Computed values

Compound	Case	Theory	Remark	log10 of the reverse rate constant in s⁻¹ at 300 °C, per site at unit coverages
dissociation of adsorbed HCO into adsorbed CH and O on CHC-precovered Rh(111) (4.0 CHC per nm²)	1.01 nm² surface supercell	harmonic transition-state theory on rev-vdW-DF2	this method missed its lab check on clean surfaces' barriers; the surface itself rearranges; counts from the reactant's rearranged layer	-2.9